DFT results

- attack by water, facilitated by aqueous H2PO4⁻, that cleaves the Si–N linkage of a Si(NH2)3-NH2 cluster representing silicon nitride, 3 further explicit waters, etchant at 1 mol/L, associative path: LC-ωPBE-D3(BJ)/SMD//B3LYP-D4 (remark: this method missed its lab check; the change with temperature is unreliable; ωB97M-V's Si-N barriers are far below those from measured etch rates) log10 of the Eyring rate per bond in s⁻¹ (80 °C, 1 mol/L of etchant) 1.7, log10 of the Eyring rate per bond in s⁻¹ (160 °C, 1 mol/L of etchant) 3.8
- a-Si3N4 with 4.3 NH2/nm² and 4.3 NH/nm², reaction N-H* + Hf(OiPr)4 → N-Hf(OiPr)3* + iPrOH (Hf(OiPr)4 = tetraisopropoxohafnium) at a full inhibitor layer of acetic acid (bound by AcOH + NH2* → C2H3O2* + NH3; 4.3 per nm²), 1.16 nm² cell, gas at 10 Pa: transition-state theory on ωB97M-V//r2SCAN+rVV10 (remark: not checked against measurements; crowded by its periodic images; its edge-sharing tetrahedra may be unusually reactive; one patch of a glass that a learned potential made; the slab has a lower form; with estimated vibrations) log10 of the net rate per site in s⁻¹, ignoring competing reactions (150 °C) -10.9, log10 of the net rate per site in s⁻¹, ignoring competing reactions (250 °C) -10.1, log10 of the net rate per site in s⁻¹, ignoring competing reactions (350 °C) -9.6
- the reaction SiH2I2* → SiH2I* + I* on Si-terminated C54-TiSi2(111): harmonic transition-state theory on r2SCAN+rVV10//rev-vdW-DF2 (remark: the same calculation in rev-vdW-DF2 missed its lab check on barriers; a pose with a barely broken bond is lower; it probably has a faster way to split) log10 of the forward rate constant in s⁻¹ (200 °C) 8.4, log10 of the forward rate constant in s⁻¹ (300 °C) 9.1, log10 of the forward rate constant in s⁻¹ (400 °C) 9.7
- the Σ5 (310)[001] symmetric tilt grain boundary in fluorite NiSi2: RPBE (remark: not checked against measurements; the cut leaves faces that lie above the crystal's plain ones) work of separation 1.79 J/m²
- Cu(100) (clean surface), full inhibitor layer of (dimethylamino)trimethylsilane (bound by SiMe3(NMe2) → SiC5H14N* + ½ H2), 1.01 nm² cell, 2.0 molecules per nm²: r2SCAN+rVV10 (remark: the full layer is unfavourable at 200 °C and 100 Pa) diameter of the widest opening once the most weakly held molecule is removed 6.1 Å, fraction of the surface covered by the molecules' van der Waals spheres 0.82, diameter of the widest opening 2.3 Å, mean height of the molecules' top atoms above the surface 5.5 Å
- amorphous HfO2 with 6.7 F per nm², with adsorbed AlCl3, coverage 0.84 per nm², intact: HSE06-D3//r2SCAN+rVV10 (remark: not checked against measurements; one small patch, and a learned potential made the glass; the surface is metastable, as it has a lower form) adsorption energy (against half a free Al2Cl6 molecule) -1.69 eV
- HfZrO4 [Pc], F on O's site next to interstitial H, polar orthorhombic phase, Hf and Zr in alternate (001) planes, charge +1, spin 1/2, on the O site with 1 Hf and 2 Zr at a mean 2.11 Å, about C1 symmetry, nucleus: Hf with 7 O at 2.05 to 2.24 Å, 3.4 Å from the atom with the most spin: r2SCAN on HSE06 geometries (remark: hardly checked against measurements for such a metal; this charge is never the stable one; the isotropic part lacks core polarization) isotropic ¹⁷⁷Hf hyperfine coupling a 22.4 MHz, axial ¹⁷⁷Hf hyperfine coupling b (A∥ = a + 2b) -0.82 MHz
- electron-attachment-induced cleavage of vapor-phase BI2 into neutral BI and the atomic iodine anion: r2SCAN-D4//ωB97X-D3(BJ) (remark: not checked against measurements) thermochemical threshold energy at 0 K -0.46 eV